Simulation summary

| Formula | Space group | Case | Method | γ_surf [J m-2] |
|---|---|---|---|---|
| (001) Ag4Zr surface | Immm | 14.5 Å thin film | PBEsol | 1.06 |
| (001) Al3Mo5 surface | I4/mcm | 6.6 Å thin film | PET-MAD-S 1.6 (machine-learned potential) | 2.53 |
| (010) NbSb4V surface | Cm | 3.6 Å thin film | r2SCAN | 0.89 |
| (101) SnV8 surface | I4/mmm | 11.5 Å thin film | PET-OMat-S (machine-learned potential) | 2.21 |